Calculated properties

| Formula | Space group | Case | Method | Remark | Result |
|---|---|---|---|---|---|
| AuCuSn2 | P3m1 | -1% uniaxial strain along [0001] | DFT (LDA) | - | near-Fermi-level density of states (DOS, window half-width ≈ 0.4 eV) 0.319 states/eV per atom; uniaxial normal stress (compression negative) -1.717 GPa |
| orthorhombic WMo2VS8 | Imm2 | (010)-plane biaxial strain: -1.2% | DFT (LDA) | - | near-Fermi-level density of states (DOS, window half-width ≈ 0.4 eV) 0.275 states/eV per atom; total energy per atom referenced to zero strain 4.485 meV per atom; avg. in-plane stress (+ = tension) -3.670 GPa |
| monoclinic Zr2Ti2Hf3Si5 | C2 | P = 4.5 GPa | r²SCAN+rVV10 | - | near-Fermi-level density of states (DOS, window half-width ≈ 0.4 eV) 0.609 states/eV per atom |
| NbSnSi4Ge6 | C222 | - | DFT (PBE) | doubtful | near-Fermi-level density of states (DOS, window half-width ≈ 0.4 eV) 0.312 states/eV per atom |